DFT results

Compound & Case & Functional & Remark & Quadrupole coupling C_Q of ²H [MHz] & Field-gradient asymmetry η \\
\hline
a-InZnO (In:Zn = 1:3) & H atom (neighbours Zn at 1.59 Å (which has 3 O), Zn at 1.72 Å (3 O); nearest O at 2.42 and 2.46 Å) at interstitial H (charge -1; as H on metal; nearest metals Zn at 1.6 Å, Zn at 1.7 Å, In at 3.0 Å, Zn at 3.0 Å and In at 3.1 Å) & r2SCAN & such values missed their lab check, which had only other elements; a learned potential made the glass; the structure isn't a minimum in HSE06; usually not the lowest form at this charge; the sign means little, as η is near 1 & 0.048 & 0.93 \\
a-InGaO (In:Ga = 3:1) & H atom (neighbours In at 1.79 Å (which has 4 O), In at 1.88 Å (5 O); nearest O at 2.51 and 2.52 Å) at interstitial H (charge -1; as H on metal; nearest metals In at 1.8 Å, In at 1.9 Å, In at 3.0 Å, In at 3.1 Å and In at 3.1 Å) & LAK on r2SCAN geometries & such values missed their lab check, which had only other elements; a learned potential made the glass; usually not the lowest form at this charge & 0.077 & 0.15 \\
amorphous In-Zn oxide (In:Zn = 1:5) & H atom (of a hydroxyl; nearest O at 1.002 and 1.60 Å; its O has Zn at 1.98 Å (which has 3 O), Zn at 2.02 Å (4 O), Zn at 2.34 Å (6 O)) at interstitial H (charge -1; as a hydroxyl; nearest metals Zn at 2.4 Å, Zn at 2.5 Å, Zn at 2.7 Å, Zn at 2.8 Å and Zn at 2.8 Å) & r2SCAN & such values missed their lab check, which had only other elements; a learned potential made the glass; it may ionize in a larger cell; metals trap two of the electrons, and in HSE06 such forms are almost never as stable as charge +1 & 0.189 & 0.07 \\
a-In–Ga–Zn–O with cation ratio In:Ga:Zn = 2:3:1 & H atom (neighbours Ga at 1.69 Å (which has 3 O), In at 1.87 Å (4 O); nearest O at 2.71 and 2.73 Å) at an O vacancy holding two H (charge +2; as one H on metal and a hydroxyl; the missing O was bonded to 2 In and 1 Ga; nearest metals Ga at 1.8 Å, In at 2.1 Å, In at 2.5 Å, Ga at 2.9 Å and Zn at 3.1 Å) & HSE06 on r2SCAN geometries & such values missed their lab check, which had only other elements; a learned potential made the glass & 0.087 & 0.07 \\
amorphous Ga$_{2}$O$_{3}$ & H atom (of a hydroxyl; nearest O at 0.991 and 1.68 Å; its O has Ga at 1.86 Å (which has 4 O), Ga at 1.91 Å (5 O)) at interstitial H (charge -1; as a hydroxyl; nearest metals Ga at 2.5 Å, Ga at 2.5 Å, Ga at 2.7 Å, Ga at 3.2 Å and Ga at 3.2 Å) & r2SCAN & such values missed their lab check, which had only other elements; a learned potential made the glass; metals trap two of the electrons & 0.211 & 0.10 \\
a-InZnO (In:Zn = 1:1) & H atom (neighbours Zn at 1.70 Å (which has 3 O), Zn at 1.71 Å (3 O), Zn at 2.13 Å (5 O); nearest O at 2.60 and 2.72 Å) at interstitial H (charge -1; as H on metal; nearest metals Zn at 1.7 Å, Zn at 1.7 Å, Zn at 2.1 Å, In at 3.4 Å and Zn at 3.5 Å) & r2SCAN & such values missed their lab check, which had only other elements; a learned potential made the glass; usually not the lowest form at this charge; includes a lasting rearrangement of the glass & -0.043 & 0.55 \\
a-In–Ga–Zn–O with cation ratio In:Ga:Zn = 4:1:1 & H atom (neighbours In at 1.80 Å (which has 4 O); nearest O at 2.85 and 2.88 Å) at interstitial H (charge -1; as H on metal; nearest metals In at 1.8 Å, In at 3.1 Å, In at 3.4 Å, In at 3.5 Å and In at 3.5 Å) & HSE06 on r2SCAN geometries & such values missed their lab check, which had only other elements; a learned potential made the glass; usually not the lowest form at this charge & 0.050 & 0.02 \\
amorphous Ga-Zn oxide (Ga:Zn = 1:5) & H atom (neighbours Zn at 1.69 Å (which has 3 O), Zn at 1.88 Å (4 O); nearest O at 2.58 and 2.71 Å) at an O vacancy with one H 2.8 Å away (charge -1; as H on metal; the missing O was bonded to 1 Ga and 2 Zn; the metals nearest to the vacant site are Zn at 1.5 Å, Ga at 1.6 Å, Zn at 1.9 Å, Zn at 3.2 Å and Zn at 3.5 Å) & r2SCAN & such values missed their lab check, which had only other elements; a learned potential made the glass; metals trap two of the electrons, and in HSE06 such forms are almost never as stable as charge +1 & 0.039 & 0.73 \\
a-InZnO (In:Zn = 2:1) & H atom (neighbours Zn at 1.78 Å (which has 3 O), In at 2.06 Å (6 O); nearest O at 2.56 and 2.60 Å) at an O vacancy with one H 2.7 Å away (charge -1; as H on metal; the missing O was bonded to 3 In and 1 Zn; the metals nearest to the vacant site are In at 1.5 Å, In at 2.1 Å, Zn at 2.2 Å, In at 2.4 Å and In at 3.7 Å) & LAK on r2SCAN geometries & such values missed their lab check, which had only other elements; a learned potential made the glass; it may ionize in a larger cell; metals trap two of the electrons, and in HSE06 such forms are almost never as stable as charge +1 & 0.027 & 0.56 \\
a-In–Ga–Zn–O with cation ratio In:Ga:Zn = 2:1:3 & H atom (neighbours Zn at 1.81 Å (which has 3 O), In at 1.88 Å (3 O); nearest O at 2.78 and 2.86 Å) at an O vacancy holding one H (charge +1; as H on metal; the missing O was bonded to 2 In and 2 Zn; nearest metals Zn at 2.0 Å, In at 2.1 Å, In at 2.4 Å, Zn at 2.5 Å and Zn at 3.5 Å) & HSE06 on r2SCAN geometries & such values missed their lab check, which had only other elements; a learned potential made the glass & 0.037 & 0.75 \\
a-InZnO (In:Zn = 5:1) & H atom (neighbours In at 1.77 Å (which has 5 O), In at 2.28 Å (6 O); nearest O at 2.25 and 2.55 Å) at an O vacancy holding two H (charge 0; as two H on metals; the missing O was bonded to 2 In and 1 Zn; nearest metals Zn at 1.9 Å, In at 2.2 Å, In at 2.4 Å, Zn at 3.2 Å and In at 3.4 Å) & HSE06 on r2SCAN geometries & such values missed their lab check, which had only other elements; a learned potential made the glass; the structure isn't a minimum in HSE06 & 0.046 & 0.40 \\
amorphous Ga-Zn oxide (Ga:Zn = 1:2) & H atom (neighbours Ga at 1.56 Å (which has 3 O); nearest O at 2.47 and 2.56 Å) at an O vacancy with one H 3.8 Å away (charge -1; as H on metal; the missing O was bonded to 2 Ga and 1 Zn; the metals nearest to the vacant site are Zn at 1.7 Å, Ga at 1.8 Å, Zn at 2.1 Å, Zn at 2.4 Å and Zn at 2.8 Å) & HSE06 on r2SCAN geometries & such values missed their lab check, which had only other elements; a learned potential made the glass; metals trap two of the electrons, and in HSE06 such forms are almost never as stable as charge +1 & 0.080 & 0.06 \\
amorphous Ga-Zn oxide (Ga:Zn = 1:1) & H atom (neighbours Zn at 1.57 Å (which has 3 O), Zn at 1.73 Å (4 O); nearest O at 2.55 and 2.67 Å) at an O vacancy holding one H (charge -1; as H on metal; the missing O was bonded to 1 Ga and 2 Zn; nearest metals Zn at 1.5 Å, Zn at 2.1 Å, Ga at 2.7 Å, Ga at 2.9 Å and Ga at 3.4 Å) & LAK on r2SCAN geometries & such values missed their lab check, which had only other elements; a learned potential made the glass; metals trap two of the electrons & 0.085 & 0.26 \\
a-InGaO (In:Ga = 2:1) & H atom (of a hydroxyl; nearest O at 1.014 and 1.52 Å; its O has Ga at 1.86 Å (which has 5 O), Ga at 1.96 Å (6 O)) at an O vacancy holding two H (charge +2; as one H on metal and a hydroxyl; the missing O was bonded to 1 In and 2 Ga; nearest metals Ga at 1.8 Å, Ga at 2.0 Å, In at 2.6 Å, In at 3.3 Å and In at 3.3 Å) & LAK on r2SCAN geometries & such values missed their lab check, which had only other elements; a learned potential made the glass; includes a lasting rearrangement of the glass & 0.152 & 0.18 \\
amorphous In-Ga-Zn oxide (In:Ga:Zn = 3:2:1) & H atom (neighbours Ga at 1.52 Å (which has 3 O); nearest O at 2.60 and 2.65 Å) at an O vacancy holding one H (charge -1; as H on metal; the missing O was bonded to 1 In, 1 Ga and 1 Zn; nearest metals In at 1.7 Å, Ga at 1.8 Å, Ga at 2.7 Å, Ga at 3.1 Å and In at 3.7 Å) & HSE06 on r2SCAN geometries & such values missed their lab check, which had only other elements; a learned potential made the glass; metals trap two of the electrons, and in HSE06 such forms are almost never as stable as charge +1; includes a lasting rearrangement of the glass & 0.086 & 0.02 \\
a-GaZnO (Ga:Zn = 5:1) & H atom (neighbours Ga at 1.58 Å (which has 3 O), Zn at 1.85 Å (4 O); nearest O at 2.45 and 2.61 Å) at interstitial H (charge -1; as H on metal; nearest metals Ga at 1.6 Å, Zn at 1.9 Å, Ga at 3.0 Å, Ga at 3.2 Å and Ga at 3.2 Å) & LAK on r2SCAN geometries & such values missed their lab check, which had only other elements; a learned potential made the glass; usually not the lowest form at this charge & 0.086 & 0.15 \\
amorphous Ga-Zn oxide (Ga:Zn = 2:1) & H atom (of a hydroxyl; nearest O at 0.989 and 1.62 Å; its O has Ga at 1.88 Å (which has 5 O), Zn at 1.90 Å (4 O)) at interstitial H (charge +1; as a hydroxyl; nearest metals Ga at 2.4 Å, Zn at 2.5 Å, Zn at 2.6 Å, Ga at 2.7 Å and Ga at 3.0 Å) & r2SCAN & such values missed their lab check, which had only other elements; a learned potential made the glass; includes a lasting rearrangement of the glass & 0.209 & 0.08 \\
a-In–Ga–Zn–O with cation ratio In:Ga:Zn = 5:1:3 & H atom (neighbours Zn at 1.64 Å (which has 3 O), Zn at 1.73 Å (4 O); nearest O at 2.61 and 2.74 Å) at an O vacancy holding one H (charge -1; as H on metal; the missing O was bonded to 2 In and 2 Zn; nearest metals In at 1.6 Å, In at 2.0 Å, Zn at 2.1 Å, Zn at 3.2 Å and Zn at 3.5 Å) & r2SCAN & such values missed their lab check, which had only other elements; a learned potential made the glass; metals trap two of the electrons, and in HSE06 such forms are almost never as stable as charge +1 & 0.065 & 0.37 \\
a-In–Ga–Zn–O with cation ratio In:Ga:Zn = 2:1:2 & H atom (neighbours In at 1.77 Å (which has 4 O), Zn at 1.97 Å (4 O), In at 2.36 Å (4 O); nearest O at 2.45 and 2.62 Å) at an O vacancy with one H 2.2 Å away (charge -1; as H on metal; the missing O was bonded to 3 In and 1 Ga; the metals nearest to the vacant site are Ga at 1.6 Å, In at 2.2 Å, In at 2.5 Å, In at 2.5 Å and Ga at 3.4 Å) & HSE06 on r2SCAN geometries & such values missed their lab check, which had only other elements; a learned potential made the glass; it may ionize in a larger cell; metals trap two of the electrons, and in HSE06 such forms are almost never as stable as charge +1 & 0.053 & 0.41 \\
a-In–Ga–Zn–O with cation ratio In:Ga:Zn = 1:1:4 & H atom (of a hydroxyl; nearest O at 1.025 and 1.54 Å; its O has Zn at 2.01 Å (which has 4 O), Zn at 2.06 Å (3 O), Zn at 2.08 Å (5 O)) at interstitial H (charge -1; as a hydroxyl; nearest metals Zn at 2.3 Å, Zn at 2.5 Å, Zn at 2.5 Å, Zn at 2.6 Å and Zn at 2.9 Å) & HSE06 on r2SCAN geometries & such values missed their lab check, which had only other elements; a learned potential made the glass; metals trap two of the electrons, and in HSE06 such forms are almost never as stable as charge +1; includes a lasting rearrangement of the glass & 0.142 & 0.04 \\
a-In–Ga–Zn–O with cation ratio In:Ga:Zn = 5:1:6 & H atom (of a hydroxyl; nearest O at 0.970 and 2.19 Å; its O has Zn at 2.04 Å (which has 4 O), Zn at 2.22 Å (5 O), In at 2.52 Å (6 O)) at interstitial H (charge +1; as a hydroxyl; nearest metals Zn at 2.4 Å, Ga at 2.6 Å, Zn at 2.6 Å, Zn at 2.7 Å and In at 2.8 Å) & HSE06 on r2SCAN geometries & such values missed their lab check, which had only other elements; a learned potential made the glass & 0.291 & 0.02 \\
amorphous In-Ga oxide (In:Ga = 1:2) & H atom (of a hydroxyl; nearest O at 1.034 and 1.45 Å; its O has Ga at 2.06 Å (which has 6 O), Ga at 2.08 Å (4 O), In at 2.23 Å (6 O)) at interstitial H (charge -1; as a hydroxyl; nearest metals In at 2.5 Å, In at 2.5 Å, Ga at 2.5 Å, Ga at 2.6 Å and In at 2.6 Å) & HSE06 on r2SCAN geometries & such values missed their lab check, which had only other elements; a learned potential made the glass; metals trap two of the electrons, and in HSE06 such forms are almost never as stable as charge +1 & 0.122 & 0.07 \\